DFT results

reaction CuCl* + Al* → AlCl* + Cu* on Al-terminated θ-CuAl2(001); harmonic transition-state theory on optB88-vdW//rev-vdW-DF2 (remark: the same calculation in rev-vdW-DF2 missed its lab check on barriers; the surface itself rearranges; the saddle is only one stage's, and another may be higher; DFT didn't follow the whole path); log₁₀(k_−1/s⁻¹), reverse step, per site with θ = 1 for each reacting adsorbate, T = 300 °C: 10.1